Calculated properties

wurtzite GaN with Zn on 16.7% of the cation sites and Si on 16.7% of the cation sites, (0001) film at -2% biaxial strain, one quasi-random Ga32Zn8Si8N48 cell by r2SCAN+rVV10 => mean Bader charge of Si 3.15 e